With DFT-PBEsol, we obtain for Al4SbAs2P (P-42m) (remark: doubtful: it includes the strain energy of another functional's geometry) a mixing enthalpy with respect to P-43m Al4Sb3P and P-43m Al4As3P of 20.83 meV atom⁻¹.
With DFT (LDA), we obtain for tetragonal Al4Sb2AsP (P-42m) (remark: doubtful: it includes the strain energy of another functional's geometry) a mixing enthalpy with respect to P-43m Al4Sb3P and P-43m Al4As3P of 19.39 meV atom⁻¹.